First-principles data

Crystal	Symmetry	Functional	Remark	E_mix (ref. Ca₃SnO and Sr₃SnO, both Pm3̄m) [meV/atom]
Sr₂CaSnO	P4/mmm, No. 123	HSE06	doubtful: the cell and its end members may not have kept one structure	21.77